{"compound": "Cs2Al2O(AsO4)2", "space_group": "#2", "method": "DFT-r2SCAN", "mean phonon frequency (Cs) [cm-1]": 56, "mean phonon frequency (Al) [cm-1]": 481, "mean phonon frequency (As) [cm-1]": 329, "mean phonon frequency (O) [cm-1]": 463}
{"compound": "C3H5NS2", "space_group": "#2", "method": "r2SCAN+rVV10", "mean phonon frequency (C) [cm-1]": 784, "mean phonon frequency (H) [cm-1]": 1687, "mean phonon frequency (N) [cm-1]": 728, "mean phonon frequency (S) [cm-1]": 261}
{"compound": "Cu2MnSnTe2Se2", "space_group": "C2", "method": "r2SCAN+rVV10", "mean phonon frequency (Cu) [cm-1]": 121, "mean phonon frequency (Mn) [cm-1]": 157, "mean phonon frequency (Sn) [cm-1]": 131, "mean phonon frequency (Te) [cm-1]": 113, "mean phonon frequency (Se) [cm-1]": 149}
{"compound": "Ti6C2N", "space_group": "#136", "method": "DFT-r2SCAN", "mean phonon frequency (Ti) [cm-1]": 261, "mean phonon frequency (C) [cm-1]": 573, "mean phonon frequency (N) [cm-1]": 529}
{"compound": "YAg3Ti4O12", "space_group": "Im-3", "method": "DFT-r2SCAN", "mean phonon frequency (Ag) [cm-1]": 134, "mean phonon frequency (Y) [cm-1]": 101, "mean phonon frequency (Ti) [cm-1]": 247, "mean phonon frequency (O) [cm-1]": 383}
{"compound": "AgBiMo2O8", "space_group": "#82", "method": "DFT-r2SCAN", "mean phonon frequency (Ag) [cm-1]": 86, "mean phonon frequency (Bi) [cm-1]": 77, "mean phonon frequency (Mo) [cm-1]": 277, "mean phonon frequency (O) [cm-1]": 412}
{"compound": "CePtIn", "space_group": "#189", "method": "DFT-r2SCAN", "mean phonon frequency (Ce) [cm-1]": 101, "mean phonon frequency (Pt) [cm-1]": 77, "mean phonon frequency (In) [cm-1]": 116}
{"compound": "CaAl2C2", "space_group": "#164", "method": "DFT-r2SCAN", "mean phonon frequency (Ca) [cm-1]": 220, "mean phonon frequency (Al) [cm-1]": 377, "mean phonon frequency (C) [cm-1]": 539}